DFT results

DFT-r2SCAN predicts that ordered Ga0.5Al0.5BN2 (No. 6) (remark: doubtful) has an electron effective mass m* of 0.77 m_0.

DFT-HSE06 gives ScZrTi2As2 (No. 107) an elastic modulus C33 of 264.4 GPa, an elastic modulus C44 of 90.80 GPa, an isotropic Poisson ratio (VRH) of 0.242, a longitudinal sound speed in the polycrystalline material of 6.373 km s⁻¹, a transverse elastic wave velocity in the polycrystal of 3.717 km s⁻¹ and a θD^el of 472.1 K.

SevenNet-0 (machine-learned potential) predicts that Hg3SSeTe (No. 8) has a mean atomic volume of 31.5 Å^3/atom.

GFN1-xTB (tight binding) predicts that ordered Ga0.75Al0.25P0.25As0.75 (No. 25) (+0.5% equibiaxial strain in (001)) has a mean atomic volume of 23.2 Å^3/atom.